According to HISS+SOC, a (010) slab of La1 Ru1 Si2 in P2₁/m (t_film = 4.1 Å) (remark: doubtful: it includes the strain energy of another functional's geometry) has a γ_surf of 1.45 J/m2.
At the DFT (r2SCAN) level, Co1 Ta6 W5 in Immm shows an E_form of -0.07 eV per atom.
According to DFT-PBEsol, Ga1 O3 V1 in P6₃/mmc has an E_form of -2.00 eV per atom.
At the DFT (r2SCAN) level, a (112̄0) slab of Au4 Ca1 In2 Mg1 in R3̄m (t_film = 7.1 Å) shows a nearest-neighbor distance averaged over all atoms of 2.840 Å, a film thickness (nucleus to nucleus) of 4.992 Å and a shortest interatomic distance d_min of 2.714 Å.